First-principles data

clinopyroxene ZnSiO3 (C2/c); r2SCAN; high-frequency relative permittivity 3.05; lowest optical phonon frequency ω_opt(Γ) 97 cm⁻¹; maximum zone-center phonon frequency with LO-TO splitting 1125 cm⁻¹; mean polar phonon frequency 204 cm⁻¹
InGeP (Pmn2_1); r2SCAN; high-frequency relative permittivity 12.18
Al2TiO5 (Pnma); r2SCAN; high-frequency relative permittivity 3.77; lowest optical phonon frequency ω_opt(Γ) 115 cm⁻¹; maximum zone-center phonon frequency with LO-TO splitting 989 cm⁻¹
Bi2As2O5S (P-1); r2SCAN; high-frequency relative permittivity 5.87
W4Zn4Na2SiO16F6 (P-1); r2SCANh; high-frequency relative permittivity 3.55; lowest optical phonon frequency ω_opt(Γ) 35 cm⁻¹; maximum zone-center phonon frequency with LO-TO splitting 939 cm⁻¹
In2Ti2O7 (Fd-3m); r2SCANh; high-frequency relative permittivity 5.57; lowest optical phonon frequency ω_opt(Γ) -79 cm⁻¹; maximum zone-center phonon frequency with LO-TO splitting 827 cm⁻¹
ordered Ga0.5Al1.5O3 (R-3); r2SCANh; high-frequency relative permittivity 3.19; lowest optical phonon frequency ω_opt(Γ) 180 cm⁻¹; maximum zone-center phonon frequency with LO-TO splitting 870 cm⁻¹
ScSbS3 (Pnma); r2SCANh; high-frequency relative permittivity 8.63; lowest optical phonon frequency ω_opt(Γ) 60 cm⁻¹; maximum zone-center phonon frequency with LO-TO splitting 387 cm⁻¹
Ba2Hg6ZrTi7O24 (R3); r2SCANh; high-frequency relative permittivity 5.77; lowest optical phonon frequency ω_opt(Γ) 59 cm⁻¹; maximum zone-center phonon frequency with LO-TO splitting 819 cm⁻¹
Ti2ZrCu3Na6O12 (C2/m); HSE06, on the structure from r2SCAN; high-frequency relative permittivity 3.92
CaKBrCl4 (Pnma); HSEsol; high-frequency relative permittivity 2.69; lowest optical phonon frequency ω_opt(Γ) -34 cm⁻¹; maximum zone-center phonon frequency with LO-TO splitting 322 cm⁻¹
MgAl3GeN5 (C2221); r2SCAN; high-frequency relative permittivity 4.45; lowest optical phonon frequency ω_opt(Γ) 174 cm⁻¹; maximum zone-center phonon frequency with LO-TO splitting 865 cm⁻¹
LaTlO3 (Pnma); r2SCAN; high-frequency relative permittivity 5.52; lowest optical phonon frequency ω_opt(Γ) 33 cm⁻¹; maximum zone-center phonon frequency with LO-TO splitting 552 cm⁻¹
ordered Ga0.625Al0.375As (P-4); HSEsol; high-frequency relative permittivity 9.72; lowest optical phonon frequency ω_opt(Γ) 73 cm⁻¹; maximum zone-center phonon frequency with LO-TO splitting 382 cm⁻¹
CuTa3O8 (P-62m); r2SCANh; high-frequency relative permittivity 5.84; lowest optical phonon frequency ω_opt(Γ) 26 cm⁻¹; maximum zone-center phonon frequency with LO-TO splitting 891 cm⁻¹
Ti2Cu3NaO6 (C2/m); r2SCAN+U; high-frequency relative permittivity 5.87; lowest optical phonon frequency ω_opt(Γ) 50 cm⁻¹; maximum zone-center phonon frequency with LO-TO splitting 760 cm⁻¹; ω_min of the polar optical modes 128 cm⁻¹; zero-frequency birefringence 1.48